First-principles data

Formula & Space group & System & Functional & Remark & Conduction-band effective mass [m₀] & experiment \\
\hline
rhombohedral CsLaS$_{2}$ & R-3m, no. 166 & - & HSE06 & - & 0.52 & - \\
orthorhombic In$_{2}$NbVO$_{8}$ & Amm2, no. 38 & superlattice with 1/1 periodicity & LAK & - & 2.89 & - \\
trigonal LaScAg$_{2}$Cd$_{2}$P$_{4}$ & P3m1, no. 156 & superlattice with 1/1 periodicity & BEEF-vdW & - & 0.62 & - \\
CuInBr4 & I-4 & - & PBEsol & - & 0.34 & - \\
tetragonal Ba$_{2}$Mg$_{2}$BiSbH$_{2}$ & P4mm, no. 99 & superlattice with 1/1 periodicity & PBEsol & - & 0.31 & - \\
trigonal ordered Mg$_{2}$Zn$_{0.5}$Hg$_{0.5}$As$_{2}$ & P3m1, no. 156 & superlattice with 1/1 periodicity & r2SCAN+D3(BJ) & - & 0.21 & - \\
cubic HfFeZn$_{4}$ & F-43m, no. 216 & - & AM05 & - & 3.59 & - \\
monoclinic Rh$_{2}$BiSbS$_{2}$ & P2$_{1}$, no. 4 & superlattice with 4/4 periodicity & PBEsol & doubtful & 2.06 & - \\
trigonal ordered NaCuBr$_{0.5}$Cl$_{0.5}$I & P3m1, no. 156 & superlattice with 1/1 periodicity & r2SCAN+D4 & - & 0.26 & - \\
monoclinic Al$_{2}$SeSBr$_{2}$ & Pm, no. 6 & - & rev-vdW-DF2 & - & 0.26 & - \\
CsGdSe2 & R-3m & - & r2SCAN & - & 0.45 & - \\
tetragonal MgGa$_{2}$Se$_{4}$ & P-42m, no. 111 & - & TM & - & 0.17 & - \\
rhombohedral Rb$_{2}$KCu$_{3}$AsP & R3m, no. 160 & - & PBEsol & - & 0.45 & - \\
tetragonal TiGeO$_{4}$ & I4$_{1}$/amd, no. 141 & - & r2SCAN & - & 3.17 & - \\
tetragonal BaLi$_{2}$O$_{2}$ & I4$_{1}$/amd, no. 141 & - & PBEsol & - & 0.43 & - \\
rhombohedral CdCN$_{2}$ & R-3m, no. 166 & - & HSE06 & doubtful & 0.70 & - \\
tetragonal CuAgP$_{2}$N$_{4}$ & I-4, no. 82 & superlattice with 1/1 periodicity & PBEsol & - & 0.43 & - \\
CuAlBr4 & I-4 & - & r2SCAN & - & 0.36 & - \\
Sr4SbBiO & I4mm & - & r2SCAN & - & 0.24 & - \\
monoclinic ordered BiTa$_{0.5}$Nb$_{0.5}$O$_{4}$ & P2, no. 3 & superlattice with 1/1 periodicity & PBEsol & - & 1.32 & - \\
monoclinic YBiO$_{4}$ & C2/c, no. 15 & - & r2SCAN & - & 0.36 & - \\
tetragonal LiIn$_{2}$AsS$_{2}$ & I-4m2, no. 119 & - & PBEsol & - & 0.10 & - \\
Ca2Sn4Se3S3 & P2/c & 2 + 2 superlattice & r2SCAN & - & 0.21 & - \\
rhombohedral ordered Sn$_{0.5}$Ge$_{0.5}$Se$_{0.5}$Te$_{0.5}$ & R3m, no. 160 & - & PBEsol & doubtful: the gap is so narrow that the bands may be inverted & 0.12 & - \\
CdI2-type PtO$_{2}$ & - & - & LDA+U & - & 0.86 & - \\
cubic ordered CaSi$_{0.5}$Ge$_{0.5}$O$_{3}$ & Fm-3m, no. 225 & superlattice with 1/1 periodicity & SCAN & - & 0.31 & - \\
CaIrO3-type NaZnF$_{3}$ & - & - & r2SCAN & - & 0.52 & - \\
monoclinic Cs$_{2}$BiSbTe$_{4}$ & Pm, no. 6 & superlattice with 1/1 periodicity & HSE06 & - & 0.16 & - \\
beta-cristobalite SiO$_{2}$ & I-42d, no. 122 & - & MS0 & - & 0.56 & SiO2 (amorphous): electron mass 0.5 m_e (film, tunnelling effective mass, thermally grown thin oxide, Fowler-Nordheim tunnelling) \\
trigonal ordered Si$_{0.5}$Ge$_{0.5}$S$_{2}$ & P-3m1, no. 164 & superlattice with 1/1 periodicity & r2SCAN+D3(BJ) & - & 0.41 & - \\
trigonal Ba$_{2}$H$_{2}$O$_{2}$BrCl & P3m1, no. 156 & superlattice with 1/1 periodicity & r2SCAN+D3(BJ) & - & 0.41 & - \\
orthorhombic RbKAgP & Ama2, no. 40 & - & PBEsol & - & 0.37 & - \\